Compound, Space group, System, Theory, Remark, Result
2H-AlN, -, "carbon on the aluminum site, ground-state structure at each charge state q", DFT-HSE06, not checked against measurements, transition level above the valence band top at a hydrostatic volume change of +1.5% (0/-1) 3.994 eV; transition level above the valence band top at +2% biaxial strain in the (001) plane (0/-1) 3.863 eV; transition level above the valence band top at -1% strain under uniaxial stress along [100] in the most favourable orientation (0/-1) 4.038 eV; transition level above the valence band top at +1% strain under uniaxial stress along [100] in the most favourable orientation (0/-1) 3.983 eV
hafnon (HfO4Si), -, "silicon antisite on the hafnium site, ground-state structure at each charge state q", DFT-HSE06, the supercell may bias an open shell's anisotropy; not checked against measurements, transition level above the valence band top at a hydrostatic volume change of +1.5% (0/-1) 4.936 eV; transition level above the valence band top at -1% strain under uniaxial stress along [100] in the most favourable orientation (0/-1) 5.331 eV; transition level above the valence band top at +1% strain under uniaxial stress along [100] in the most favourable orientation (0/-1) 5.026 eV
anatase O2Ti, I41/amd, "nickel on the titanium site, ground-state structure at each charge state q", DFT-HSE06, an unsure charge correction; the supercell may bias an open shell's anisotropy; not checked against measurements, transition level above the valence band top at a hydrostatic volume change of +1.5% (-1/-2) 1.511 eV; transition level above the valence band top at +2% biaxial strain in the (001) plane (-1/-2) 1.464 eV; transition level above the valence band top at +1% strain under uniaxial stress along [100] (-1/-2) 1.591 eV
zinc-blende AsGa, F-43m, "oxygen interstitial, ground-state structure at each charge state q", DFT-HSE06, a charge isn't stable at this strain, transition level above the valence band top at a hydrostatic volume change of +1.5% (0/-2) 1.286 eV
InGaZnO4, P2/m, "N on O's site next to a vacancy of In, with its cations ordered, in its lowest form at each charge", DFT-HSE06, depends on the cell's size; the supercell may bias an open shell's anisotropy; a charge isn't stable at this strain; not checked against measurements, transition level above the valence band top at a hydrostatic volume change of +1.5% (+2/+1) 2.474 eV; transition level above the valence band top at -1% strain under uniaxial stress along [100] (+2/+1) 2.372 eV
diamond cubic Si, -, "fluorine-vacancy pair (F_i–Va_Si), ground-state structure at each charge state q", DFT-HSE06, it may have changed its form, transition level above the valence band top at a hydrostatic volume change of +1.5% (+1/0) 0.430 eV; transition level above the valence band top at -2% biaxial strain in the (001) plane in the most favourable orientation (+1/0) 0.282 eV; transition level above the valence band top at -1% strain under uniaxial stress along [110] in the most favourable orientation (+1/0) 0.237 eV; transition level above the valence band top at +1% strain under uniaxial stress along [110] in the most favourable orientation (+1/0) 0.346 eV
monoclinic HfO2, -, "magnesium-carbon pair (Mg_Hf–C_O), ground-state structure at each charge state q", DFT-HSE06, the supercell may bias an open shell's anisotropy; a charge isn't stable at this strain; not checked against measurements, transition level above the valence band top at a hydrostatic volume change of +1.5% (+2/+1) 3.526 eV; transition level above the valence band top at +2% biaxial strain in the (001) plane (+2/+1) 3.560 eV
monoclinic O2Zr, -, "carbon-carbon pair (C_O–C_O), ground-state structure at each charge state q", DFT-HSE06, the supercell may bias an open shell's anisotropy; a charge isn't stable at this strain; not checked against measurements, transition level above the valence band top at a hydrostatic volume change of +1.5% (+2/+1) 3.575 eV